formula & symmetry & case & method & remark & result \\
\hline
HfZr3S8 & P1 & -2.4% uniaxial strain along [100], other dimensions held & CHGNet 0.3.0 (machine-learned potential) & - & strain energy 2.847 meV per atom; uniaxial tensile stress (negative in compression) -1.793 GPa \\
BaO$_{6}$SrZr$_{2}$ & No. 123 & -2% equibiaxial strain in (001) & rigid-ion Morse (force field) & - & strain energy 17.20 meV per atom; avg. in-plane stress (+ = tension) -9.977 GPa \\
Ga3AlP4 & Amm2 & +1.5% biaxial strain in the (001) plane, other dimensions held & PET-OMat-S (machine-learned potential) & - & strain energy 4.996 meV per atom; avg. in-plane stress (+ = tension) 2.480 GPa \\
Cs2RbInF6 & Fm-3m & -1.5% uniaxial strain along [111] & PET-OMat-S (machine-learned potential) & - & strain energy 0.301 meV per atom; uniaxial tensile stress (negative in compression) -0.301 GPa \\
IrMoO5 & Amm2 & +1.2% biaxial strain in the (001) plane & MACE-MPA-0 (machine-learned potential) & - & strain energy 4.831 meV per atom; avg. in-plane stress (+ = tension) 4.609 GPa \\
CdHg$_{2}$Te$_{3}$ & No. 44 & ε$_{biax}$ = -3% in the (010) plane, all other strains zero & PBEsol & - & strain energy 20.18 meV per atom; avg. in-plane stress (+ = tension) -3.264 GPa \\
ordered Mg$_{0.5}$Zn$_{0.5}$O & No. 166 & uniaxial [0001] strain of +2%, laterally clamped & MACE-MPA-0 (machine-learned potential) & - & strain energy 3.676 meV per atom; uniaxial tensile stress (negative in compression) 5.854 GPa \\
vacancy-ordered double perovskite Cs2SnCl6 & Fm-3m & -0.75% biaxial strain in the (001) plane & AM05 & - & strain energy 0.233 meV per atom; avg. in-plane stress (+ = tension) -0.102 GPa \\
BiI$_{6}$Sb & - & free-standing 2D crystal, +2% uniaxial strain along the shortest lattice vector, other dimensions fixed & LDA & - & strain energy 1.173 meV per atom; uniaxial stress (tension positive) 0.307 N/m \\
Ga4SbAs3 & P-43m & -3% uniaxial strain along [110] & PET-OMAD-S (machine-learned potential) & - & strain energy 6.686 meV per atom; uniaxial tensile stress (negative in compression) -2.979 GPa \\
ordered HgS$_{0.5}$Se$_{0.5}$ & No. 8 & +2.4% equibiaxial strain in (001) & LDA & - & strain energy 5.847 meV per atom; avg. in-plane stress (+ = tension) 1.479 GPa \\
fcc lanthanum trihydride & - & ε_[110] = -1%, uniaxial & MACE-MPA-0 (machine-learned potential) & - & strain energy 0.394 meV per atom; uniaxial tensile stress (negative in compression) -1.168 GPa \\
AlAs$_{2}$In$_{3}$Sb$_{2}$ & No. 5 & -0.8% equibiaxial strain in (100) & MACE-MPA-0+D3(BJ) (machine-learned potential) & - & strain energy 0.638 meV per atom; avg. in-plane stress (+ = tension) -0.431 GPa \\
CFeO$_{2}$Sr & No. 123 & ε_[001] = -3%, uniaxial & SevenNet-0 (machine-learned potential) & - & strain energy 15.67 meV per atom; uniaxial tensile stress (negative in compression) -15.45 GPa \\
ordered Ga$_{0.5}$Al$_{0.5}$N & No. 156 & ε$_{biax}$ = +2% in the (0001) plane, all other strains zero & PET-MAD-S 1.6 (machine-learned potential) & - & strain energy 12.64 meV per atom; avg. in-plane stress (+ = tension) 8.927 GPa \\
C14 Laves phase Fe$_{2}$Nb & - & -4.5% equibiaxial strain in (0001) & MEAM (force field) & - & strain energy 52.13 meV per atom; avg. in-plane stress (+ = tension) -14.78 GPa \\
BiS$_{2}$Sb$_{3}$Te$_{4}$ & No. 160 & ε$_{biax}$ = +2.4% in the (001) plane, all other strains zero & PET-OMat-S+D3(BJ) (machine-learned potential) & - & strain energy 10.25 meV per atom; avg. in-plane stress (+ = tension) 2.231 GPa \\
Au$_{3}$Ni$_{5}$ & No. 139 & ε$_{biax}$ = -3% in the (110) plane, all other strains zero & EAM (force field) & - & strain energy 24.07 meV per atom; avg. in-plane stress (+ = tension) -10.67 GPa \\
Fe$_{6}$Ga$_{4}$Li & No. 166 & -4.5% equibiaxial strain in (0001) & PBEsol & doubtful & strain energy 72.72 meV per atom \\
N$_{7}$Ti$_{6}$Zr & No. 12 & -1.5% equibiaxial strain in (001) & SevenNet-l3i5 (machine-learned potential) & - & strain energy 7.470 meV per atom; avg. in-plane stress (+ = tension) -8.116 GPa \\
BaPbZr2O6 & I4mm & +0.8% biaxial strain in the (001) plane & PET-OMAD-S (machine-learned potential) & - & strain energy 1.537 meV per atom; avg. in-plane stress (+ = tension) 2.110 GPa \\
Al$_{2}$GaN$_{3}$ & No. 156 & -1% equibiaxial strain in (0001) & PET-MAD-S 1.6+D3(BJ) (machine-learned potential) & - & strain energy 3.023 meV per atom; avg. in-plane stress (+ = tension) -4.640 GPa \\
Al$_{8}$Cu$_{3}$Pt & No. 21 & -2% equibiaxial strain in (100) & PET-OMAD-S (machine-learned potential) & - & strain energy 6.550 meV per atom; avg. in-plane stress (+ = tension) -3.502 GPa \\
Cd$_{2}$Hg$_{2}$SeTe$_{3}$ & No. 8 & shear strain of +3.38% between the [100] and [010] directions & PET-MAD-S 1.6+D3(BJ) (machine-learned potential) & - & strain energy 1.220 meV per atom; τ 0.358 GPa \\